Computed values

* θ-Al2O3, H–Ga defect pair (H_i–Ga_Al), charge -1, C1 symmetry, atom: the defect's H, with 2 Al as neighbours: r²SCAN bond angle Al-H-Al 106 degrees